Computed values

DFT-PBEsol gives the (110) surface of K2MnH6 (Fm-3m) (8.6 Å film) an electron affinity (EA) of 3.69 eV.